First-principles data

Compound  Space group  Functional  Result  expt.
rhombohedral ReP₂O₇  R3̄, #148  r2SCANh  ΔEf -2.1 eV atom⁻¹  -
tetragonal BeGa₂Se₄  I4̄, #82  HSE06 hybrid DFT  calculated Eg^dir 2.70 eV  -
monoclinic LiY₄RhSi₄  C2/m, #12  r2SCAN meta-GGA  total magnetic moment per atom 0.2 μB/atom  -
orthorhombic CsTiCl₄  Amm2, #38  r2SCAN+U+rVV10  total magnetic moment per atom 0.0 μB/atom  -
CrB-type YSi  -  GGA-PBE  ΔEf -0.9 eV atom⁻¹  formation enthalpy = -135 kJ/mol (298 K)
CsCl-type CsI  Pm-3m  HSE06 hybrid DFT  calculated Eg^dir 4.89 eV  band gap = 6.4 eV (B2 (CsCl type), at zero pressure)
monoclinic FeSnF₈  C2/m, #12  r2SCAN+U  D_calc 4.29 g cm⁻³  -
tetragonal LaGdCuO₄  I4mm, #107  r2SCAN meta-GGA  V/N 14 Å3/atom  -